Computed values

r2SCAN meta-GGA predicts that β-LiAl (Fd-3m) (+2% (111) biaxial strain) has a near-Fermi-level density of states (DOS, window half-width ≈ 0.2 eV) of 0.138 states/eV per atom, an E_strain of 5.031 meV/atom and an average in-plane stress (tensile positive) of 2.465 GPa.

PET-MAD-S 1.6 (machine-learned potential) predicts that monoclinic Ge2Sb2Te5 (Cm) has an atomic volume of 32 Å³/atom.

r2SCAN meta-GGA gives hexagonal CoPt2Cu (P-6m2) a magnetic moment per atom of 0.6 μB per atom.

r2SCAN meta-GGA predicts that Li3Ni3TeO8 (R-3m) has a maximum local spin moment of 1.460 Bohr magnetons.

TPSS predicts that orthorhombic HAuO2 (Pmn21) (external pressure of 10 GPa) has a theoretical electronic band gap of 0.0 eV.

PET-OMAD-S (machine-learned potential) predicts that monoclinic ordered CuIn0.75Ga0.25O2 (P2/m) (+3% uniaxial deformation along [100]) has an E_strain of 4.894 meV/atom and a uniaxial stress (tension positive) of 4.013 GPa.

DFT-LDA gives rhombohedral ordered In0.2Ga0.6Al0.2Sb (R3m) (-1% (0001) biaxial strain) a theoretical electronic band gap of 0.0 eV.

DFT (PBE) gives tetragonal Ba2RuSnO6 (P4/mmm) an E_f of -1.9 eV atom⁻¹.

DFT-LDA predicts that monoclinic NiSbTe4 (P2/m) has a lowest optical-branch frequency at the BZ center (negative for an imaginary mode) of 69.24 cm-1.

DFT (PBEsol) gives orthorhombic MnPtNi2 (Pmm2) (-2.4% (010) biaxial strain) a near-Fermi-level density of states (DOS, window half-width ≈ 0.2 eV) of 0.968 states/eV per atom, a spin polarization around the Fermi energy of 2.17 % and a maximum local spin moment of 3.346 Bohr magnetons.

GW (G0W0 from PBEsol) predicts that orthorhombic ordered PbS0.25Se0.75 (Pmm2) (remark: doubtful: the step to a band edge, which was taken from another method's bands, may not hold here) has a theoretical electronic band gap of 0.5 eV.

PET-OMat-S (machine-learned potential) predicts that trigonal RhAgCu (P3m1) has a lowest optical-branch frequency at the BZ center (negative for an imaginary mode) of 73.72 cm-1.

DFT (PBEsol) gives orthorhombic ordered YGa0.5Al0.5N2 (Imma) (ordering with Imma symmetry, 46% of pairs unlike) a relative energy vs. P2/m ordering of 8.237 meV/atom.

SCAN gives zinc-blende SiC (-0.5% uniaxial deformation along [001]) a lowest optical-branch frequency at the BZ center (negative for an imaginary mode) of 790.7 cm-1.

RPBE gives trigonal ordered Ge0.4Sn0.6SSe (P3m1) (remark: doubtful: the gap is so narrow that the bands may be inverted) a hole conductivity effective mass (directional harmonic mean) of 0.686 m₀.

CHGNet 0.3.0 (machine-learned potential) predicts that NaMnSb (P4/nmm) (+2% uniaxial strain along [110]) has an atomic volume of 24 Å³/atom.